r²SCAN+rVV10 predicts that perovskite-phase SrZrO3 with Y occupying 1 of the Zr sites and F occupying 1 of the O sites in 8 formula units (most stable configuration found, fully relaxed, P1 symmetry, pseudocubic a ≤ b ≤ c) (remark: not checked against measurements; includes local shifts around the defects) has a mean polar off-centring of zirconium along the a axis of 0.017 angstrom, a site-averaged Zr polar displacement δb of 0.002 angstrom and a site-averaged Zr polar displacement δc of 0.007 angstrom.

LDA predicts that BaZrO3 (perovskite, 8 f.u. cell, 1 C in place of Zr) (stress-free, space group Cm, pseudocubic axes a ≤ b ≤ c) (remark: not checked against measurements; includes local shifts around the defects) has a mean polar off-centring of zirconium along the a axis of 0.062 angstrom, a site-averaged Zr polar displacement δb of 0.041 angstrom and a site-averaged Zr polar displacement δc of 0.041 angstrom.